First-principles data

Within ωB97M-V//ωB97X-D3(BJ), gaseous HfCp(OMe)2 (name: (cyclopentadienyl)dimethoxohafnium) (remark: not checked against measurements) is found to have a vertical ionization energy of 5.72 eV and an adiabatic ionization energy of 5.59 eV.

Within B2GP-PLYP-D3(BJ)//ωB97X-D3(BJ), gaseous GeMe2I (name: iododimethylgermanium) (remark: not checked against measurements) is found to have a vertical ionization energy of 7.63 eV, an adiabatic ionization energy of 6.72 eV and an adiabatic electron affinity of 2.17 eV.